First-principles data

Co_6/β-Si3N4(10-10), NH2 density 4.5 nm⁻², NH density 4.5 nm⁻² (lowest form found, unreacted with the surface) was studied in rev-vdW-DF2 (remark: the same calculation in r2SCAN+rVV10 missed its lab check; an atom lies within the surface), where its ΔE per atom relative to bulk metal equals 1.92 eV, its per-atom atomisation energy of the adsorbed cluster into gas-phase atoms, leaving the clean slab equals 3.25 eV, its fragmentation energy into adsorbed clusters of 4 and 2 atoms equals 3.28 eV and its fragmentation energy into adsorbed clusters of 3 and 3 atoms equals 3.57 eV.